| Compound | Symmetry | System | Method | Softest optical mode frequency at q = 0 (negative if unstable) [cm-1] |
|---|---|---|---|---|
| In$_{2}$PbC | P6$_{3}$/mmc | - | PET-OMAD-S (machine-learned potential) | 18.48 |
| C$_{5}$H$_{12}$N$_{2}$S | P2$_{1}$/c | pressurized to 2 GPa | r2SCAN+D3(BJ) | 50.21 |
| Sc$_{4}$CP$_{2}$ | I4/mmm | - | DFT-PBEsol | 106.9 |
| La8Bi2Te4SeS | C2/m | - | DFT-PBEsol | 47.38 |